orthorhombic Cs3TaO2S2 (space group No. 44), at 1 GPa by r2SCAN → maximum distance from O to its first-shell neighbors 1.804 Å, relative change in volume ΔV/V0 -9.455 %
orthorhombic BiPO4 (bismuth orthophosphate) (space group No. 63), at 8 GPa by r2SCAN → maximum distance from O to its first-shell neighbors 1.536 Å, relative change in volume ΔV/V0 -7.270 %
orthorhombic Ba3SrHf4O12 (space group No. 38), under biaxial strain of +2.4% in the (001) plane by PBEsol → maximum distance from O to its first-shell neighbors 2.130 Å, out-of-plane strain normal to (001) -1.420 %
monoclinic CuNbO3 (space group No. 12), under biaxial strain of +1.6% in the (001) plane by r2SCAN → maximum distance from O to its first-shell neighbors 2.085 Å, out-of-plane strain normal to (001) -0.457 %
monoclinic hafnium(IV) oxide, at 2 GPa by r2SCAN → maximum distance from O to its first-shell neighbors 2.236 Å, relative change in volume ΔV/V0 -1.055 %
monoclinic TeO2 (tellurium(IV) oxide) (space group No. 5), at 6 GPa by PBEsol → maximum distance from O to its first-shell neighbors 2.002 Å, relative change in volume ΔV/V0 -11.60 %
SrO2 (space group Immm), -1% uniaxial strain along [100] by HSE06 → maximum distance from O to its first-shell neighbors 1.479 Å, mean strain normal to the load axis 0.371 %
monoclinic Zr2P2O (space group No. 12), under biaxial strain of -3% in the (100) plane by r2SCAN → maximum distance from O to its first-shell neighbors 2.131 Å, out-of-plane strain normal to (100) 1.990 %
monoclinic AgSeO3 (space group No. 11), under biaxial strain of +3% in the (001) plane by HSE06 → maximum distance from O to its first-shell neighbors 1.917 Å, out-of-plane strain normal to (001) -1.520 %
orthorhombic BaZnO2 (barium zinc oxide) (space group No. 63), under biaxial strain of +2% in the (010) plane by r2SCAN → maximum distance from O to its first-shell neighbors 2.029 Å, out-of-plane strain normal to (010) -1.410 %
CuAgAl2C2O2Cl8 (space group P1) by r2SCAN+D3(BJ) → maximum distance from O to its first-shell neighbors 1.131 Å